Simulation summary

[hybrid DFT (HSE06)] NdZnAsO [P4/nmm], mobile electrons: (S²σ/τ)_max at T = 300 K = 9.7 ×10¹⁰ W/(m K² s), (S²σ/τ)_max at T = 600 K = 35 ×10¹⁰ W/(m K² s), (S²σ/τ)_max at T = 900 K = 72 ×10¹⁰ W/(m K² s)
[DFT (r2SCAN)] europium osmium phosphide EuOs2P2 [I4/mmm]: rate of change of the top mode's frequency with pressure = 0.6 cm-1/GPa, Gruneisen parameter of the highest phonon mode = 0.10, minimum mode Grüneisen parameter for frequencies at or above 50 cm-1 = -0.6, bulk modulus (K) = 67 GPa
[DFT (r2SCAN)] AsS5F [P1] (remark: signs depend on the cell's orientation): second-order nonlinear coefficient d33 = 2.68 pm/V, second-order nonlinear coefficient d23 = 2.42 pm/V, second-order nonlinear coefficient d12 = 1.48 pm/V, second-order nonlinear coefficient d16 = 1.31 pm/V
[HSE06 with spin–orbit coupling] Ca2Sb2O2Se3 [C2/m], mobile electrons: thermoelectric power (TEP) at 300 K with doping of 1e+18 per cubic centimetre = -455 μV/K, thermoelectric power (TEP) at 300 K with doping of 1e+19 per cubic centimetre = -262 μV/K, thermoelectric power (TEP) at 300 K with doping of 1e+20 per cubic centimetre = -102 μV/K, thermoelectric power (TEP) at 300 K with doping of 1e+21 per cubic centimetre = -49 μV/K
[r²SCAN+U] clinopyroxene CaCoSi2O6: frequency of the highest phonon mode = 1143 cm-1, highest long-wavelength LO phonon frequency ωLO = 1118 cm-1, average phonon wavenumber = 462 cm-1, Debye temperature from the mean phonon frequency = 886 K, largest frequency gap in the phonon band structure = 156 cm-1, zero-point vibrational energy = 85.9 meV per atom
[r²SCAN with spin–orbit coupling] LaTaON2 [Fmmm], mobile electrons (remark: The undoped crystal's own electrons and holes change the coefficient by 10 μV/K or more up to 10¹⁸ per cm³ at 900 K, and the second set's often at heavier doping and lower temperature too. Those values hang on the gap, and on giving electrons and holes the same relaxation time. r2SCAN usually makes a gap too narrow. HSE06 gives these bands a gap of 1.60 eV): thermoelectric power (TEP) at 600 K with doping of 1e+18 per cubic centimetre = -625 μV/K, thermoelectric power (TEP) at 600 K with doping of 1e+19 per cubic centimetre = -428 μV/K, thermoelectric power (TEP) at 600 K with doping of 1e+20 per cubic centimetre = -235 μV/K, thermoelectric power (TEP) at 600 K with doping of 1e+21 per cubic centimetre = -77 μV/K
[DFT (r2SCAN)] YAlGeO5 [Pbam]: dimensionless Fröhlich coupling strength for electrons = 1.78, conduction-band polaron binding energy = 144 meV, polaron mass for electrons = 0.71 m_0, ⟨ħω_LO⟩ = 79 meV
[DFT (r2SCAN)] CoP [Pnma]: one-dimensional rms displacement of Co atoms at 0 K = 0.038 angstrom, one-dimensional rms displacement of P atoms at 0 K = 0.043 angstrom
[DFT (r2SCAN)] AgZn2BO4 [I-42m]: one-dimensional rms displacement of Ag atoms at 298 K = 0.107 angstrom, one-dimensional rms displacement of Zn atoms at 298 K = 0.085 angstrom, one-dimensional rms displacement of B atoms at 298 K = 0.074 angstrom, one-dimensional rms displacement of O atoms at 298 K = 0.084 angstrom
[r²SCAN with spin–orbit coupling] BaBi4O6Br2 [I4/mmm], mobile electrons (remark: The undoped crystal's own electrons and holes change the coefficient by 10 μV/K or more up to 10²⁰ per cm³ at 300 K, up to 10²⁰ at 600 K and up to 10²⁰ at 900 K, and the second set's often at heavier doping and lower temperature too. Those values hang on the overlap, and on giving electrons and holes the same relaxation time. r2SCAN can close a real gap. HSE06 gives these bands a gap of 0.05 eV): thermoelectric power (TEP) at 600 K with doping of 1e+18 per cubic centimetre = -9 μV/K, thermoelectric power (TEP) at 600 K with doping of 1e+19 per cubic centimetre = -9 μV/K, thermoelectric power (TEP) at 600 K with doping of 1e+20 per cubic centimetre = -12 μV/K, thermoelectric power (TEP) at 600 K with doping of 1e+21 per cubic centimetre = -23 μV/K
[HSE06 with spin–orbit coupling] BiTa2O6F [Imma], p-type transport: (S²σ/τ)_max at T = 300 K = 18 ×10¹⁰ W/(m K² s), (S²σ/τ)_max at T = 600 K = 24 ×10¹⁰ W/(m K² s), (S²σ/τ)_max at T = 900 K = 27 ×10¹⁰ W/(m K² s)
[r²SCAN with spin–orbit coupling] Tl2SnAs2S6 [P-3] (remark: The undoped crystal's own electrons and holes change the coefficient by 10 μV/K or more up to 10¹⁸ per cm³ at 900 K, and the second set's often at heavier doping and lower temperature too. Those values hang on the gap, and on giving electrons and holes the same relaxation time. r2SCAN usually makes a gap too narrow. HSE06 gives these bands a gap of 1.64 eV): intrinsic a-axis thermopower at 900 K = -436 μV/K, intrinsic Seebeck coefficient along the c axis at 900 K = -60 μV/K
[HSE06 with spin–orbit coupling] strontium magnesium bismuth fluoride SrMgBiF [P4/nmm]: intrinsic conductivity normalised by the relaxation time τ at 600 K = 0.0023 ×10¹⁸ per Ω m s, intrinsic conductivity normalised by the relaxation time τ at 900 K = 0.051 ×10¹⁸ per Ω m s
[DFT (r2SCAN)] erbium palladium sulfide ErPd3S4 [Pm-3n]: unscreened plasma frequency = 2.6 eV, root mean square electron velocity on the Fermi surface = 0.28 ×10⁶ m/s, density of states at the Fermi level for both spins = 0.58 per eV per atom, electron–phonon mass-enhancement parameter λ = 0.61, transport electron-phonon coupling constant = 0.68, energy below which phonons contribute 50% of the transport coupling constant λtr = 10 meV
[HSE06 with spin–orbit coupling] YZnSn intermetallic [P6_3/mmc]: ni at 300 K = 7.4e+20 cm⁻³, ni at 600 K = 7.7e+20 cm⁻³, ni at 900 K = 8e+20 cm⁻³
[DFT (r2SCAN)] YMg2Pd5 intermetallic [I4/mmm]: electrical resistivity at 300 K = 8.8 uOhm cm
[DFT (r2SCAN)] ScGa7N8 [Cm] (remark: signs depend on the cell's orientation): piezoelectric matrix element d11 (strain-charge form) = 4.0 pC/N, piezoelectric matrix element d12 (strain-charge form) = -2.0 pC/N, piezoelectric matrix element d13 (strain-charge form) = -1.8 pC/N, piezoelectric matrix element d15 (strain-charge form) = 0.2 pC/N, piezoelectric matrix element d24 (strain-charge form) = 0.9 pC/N, piezoelectric matrix element d26 (strain-charge form) = -3.3 pC/N
[r²SCAN+U and HSE06] lithium cobalt tungsten oxide Li2CoW2O8 [P-1]: strongest infrared line wavenumber = 548 cm-1, IIR of the strongest band = 1839 km/mol, ΣI_IR = 11281 km/mol, highest infrared-active longitudinal optical mode frequency = 964 cm-1
[DFT (r2SCAN)] SmB2C2 [P4/mbm]: NN B–C separation = 1.53 angstrom, NN Sm–C separation = 2.74 angstrom
[r²SCAN+rVV10] mercury cadmium sulfide HgCd4S5 [R3m]: calculated SOC-corrected minimum direct gap = 0.89 eV
[HSE06 with spin–orbit coupling] RbH2PO2 [Pnma], p-type transport (remark: The holes are so heavy that they may hop rather than move in bands, which the calculation assumes): thermoelectric power (TEP) at 900 K with doping of 1e+18 per cubic centimetre = 821 μV/K, thermoelectric power (TEP) at 900 K with doping of 1e+19 per cubic centimetre = 622 μV/K, thermoelectric power (TEP) at 900 K with doping of 1e+20 per cubic centimetre = 423 μV/K, thermoelectric power (TEP) at 900 K with doping of 1e+21 per cubic centimetre = 221 μV/K
[r²SCAN with spin–orbit coupling] barium platinum oxide BaPtO2 [Cmcm] (remark: The undoped crystal's own electrons and holes change the coefficient by 10 μV/K or more up to 10¹⁸ per cm³ at 900 K, and the second set's often at heavier doping and lower temperature too. Those values hang on the gap, and on giving electrons and holes the same relaxation time. r2SCAN usually makes a gap too narrow. HSE06 gives these bands a gap of 1.85 eV): ni at 600 K = 6.7e+15 cm⁻³, ni at 900 K = 3.5e+17 cm⁻³
[r²SCAN+rVV10] Au2SeS [Cm], T = 600 K: lattice thermal conductivity κL in the a direction = 1.1 W/(m K), κph ∥ b = 7.6 W/(m K), lattice thermal conductivity along [001] = 3.4 W/(m K)
[r²SCAN+rVV10] K4MgBr6 [R-3c]: mean force-constant self-term for K = 29 N/m, mean force-constant self-term for Mg = 69 N/m, mean force-constant self-term for Br = 44 N/m